## (021)-oriented α-PbO2-type germanium oxide surface in #60, outermost layer O, subsurface O and Ge
r²SCAN results
surface energy: 1.29 J/m^2

## BeAl2SiN4 in #121, substitutional Ti on the Al site
r2SCAN with HSE06 band edges results
remark: further charges may be stable
no. of unpaired e⁻ (charge +1): 0.00
no. of unpaired e⁻ (charge 0): 1

## lithium tantalate in #62, substitutional Mg on the Li site
HSE results
remark: further charges may be stable
charge-state transition level (+/0) referenced to the VBM: 4.24 eV
donor ionization energy (+/0): 0.00 eV

## Dy2Ni3B6 in Cmmm, (010) surface, ending in half a plane of Dy over Dy
r²SCAN results
work function: 2.94 eV